Computed values

[r²SCAN] Ba3Au4In4 (I-43m): mean Bader charge (Ba) = 1.29 e, mean Bader charge (Au) = -1.25 e, mean Bader charge (In) = 0.28 e
[r²SCAN] Sc5Pd6Cu (Immm): mean Bader charge (Sc) = 1.61 e, mean Bader charge (Pd) = -1.32 e, mean Bader charge (Cu) = -0.09 e
[r²SCAN] Mn2Pd3Pt3 (Pmmm): mean Bader charge (Mn) = 1.06 e, mean Bader charge (Pd) = -0.18 e, mean Bader charge (Pt) = -0.53 e
[r²SCAN] Ni12Pd2Si7 (P-6): mean Bader charge (Ni) = -0.24 e, mean Bader charge (Pd) = -0.31 e, mean Bader charge (Si) = 0.51 e
[r²SCAN] Ti5Ge2Sb2 (Cmce): mean Bader charge (Ti) = 1.21 e, mean Bader charge (Ge) = -1.59 e, mean Bader charge (Sb) = -1.44 e
[r²SCAN] Na5GeP3 (P21/c): mean Bader charge (Na) = 0.81 e, mean Bader charge (Ge) = 0.62 e, mean Bader charge (P) = -1.56 e
[r2SCAN+rVV10] SrAu2Bi4 (Cmmm): mean Bader charge (Sr) = 1.48 e, mean Bader charge (Au) = -0.87 e, mean Bader charge (Bi) = 0.07 e
[r²SCAN] Sr3PdAu3 (C2/m): mean Bader charge (Sr) = 1.39 e, mean Bader charge (Pd) = -0.77 e, mean Bader charge (Au) = -1.14 e